Calculated properties

gas-phase reaction Cu(MeCp) → Cu + MeCp
functional: CCSD(T)//PBE0-D3(BJ)
remark: not checked against measurements; the program warned about an electronic state
bond dissociation enthalpy at 298 K: 247.6 kJ mol⁻¹

gas-phase reaction CuEt → Cu + Et
functional: CCSD(T)//PBE0-D3(BJ)
remark: the program warned about an electronic state
bond dissociation enthalpy at 298 K: 230.1 kJ mol⁻¹